compound & symmetry & functional & remark & result \\
\hline
Ba2HgO3 & R-3m & PET-OMat-S+D3(BJ) (machine-learned potential) & - & bulk modulus 57 GPa \\
Ca2Y2AgAuTe6 & Amm2 & PBEsol & doubtful & mean electronic relative permittivity 11.40; long-wavelength refractive index (mean over directions) 3.377 \\